Calculated properties

crystal; space group; method; remark; magnetization M [Bohr magnetons per atom]
Tm2O2(CN2); P-3m1; r²SCAN; 4f moments left out; 0.00